Crystal	Symmetry	Theory	Total magnetic moment per atom [μB per atom]
InBe2Zr2	P4/mbm	r2SCAN	0.0
TiHf16Sc7N16	Fmmm	r2SCAN	0.0
VO	Pmmn	r2SCAN+U	0.0
ThPtAl4	Cmcm	r2SCAN	0.0
Ni4ZnO5	C2/m	r2SCAN+U	0.0
AgBSe2	I-42d	r2SCAN+rVV10	0.0
Ga8RhY2	P4/mmm	r2SCAN	0.0
La3SnO2	I4/mmm	r2SCAN	0.0
ZrY2N3	Immm	r2SCAN	0.0
lanthanum tantalum oxynitride	Fmmm	r2SCANh	0.0
GaSc3O6	Ia-3	PBEsol	0.0
Au2HgGeTe2Se2	C2	r2SCAN+rVV10	0.0